Simulation summary

DFT-PBEsol predicts that a Ba1 Bi1 Sr1(100) slab [Imm2] (5.1 Å thick film) has an average nearest-neighbor distance of 3.392 Å, a film thickness measured between the outermost atomic centers of 4.163 Å and a minimum atomic pair distance r_min of 3.300 Å. DFT-r2SCAN gives ordered Zn0.6Cd0.4S0.6Se0.4 [Cm] an electron band mass of 0.15 m₀. RPBE gives Bi on the Ti site (site 2 of 2) in Hf1 O8 Ti2 W1 [Cmm2] (1/4 substitution) (remark: doubtful: it includes the strain energy of another functional's geometry) a substitution energy of 5.00 eV. PET-OMat-S (machine-learned potential) predicts that a neutral Zn vacancy (next to 4 Se) in S1 Se2 Zn3 [P6_3mc] (36-atom cell, μ_i = μ_i(pure element)) has a formation energy of 2.89 eV.